First-principles data

wurtzite GaN in P63mc, hexagonal, vacancy-Fe pair (Va_{N}–Fe_{Ga}), charge +3, spin 5/2, about C3v symmetry, nucleus: Ga with 4 N at 1.94 to 1.96 Å, 4.11 Å from the atom with the most spin, mean of 3 alike; PBEsol on HSE06 geometries; ⁶⁹Ga quadrupolar coupling constant CQ: 2.94 MHz; integrated spin magnetization in the atom's Voronoi volume: 0.000 electrons
β-Ga2O3 in C2/m, monoclinic, vacancy-N pair (Va_{O}–N_{O}), charge +2, spin 1/2, on the O site with 4 Ga at a mean 2.01 Å and the O site with 3 Ga at a mean 1.87 Å, about C1 symmetry, nucleus: Ga with 4 O at 1.83 to 1.87 Å, 3.33 Å from the atom with the most spin; HSE06; ⁶⁹Ga quadrupolar coupling constant CQ: -16.9 MHz; ηQ: 0.66; integrated spin magnetization in the atom's Voronoi volume: -0.001 electrons; local p-channel spin population (PAW-sphere projection): -0.001 electrons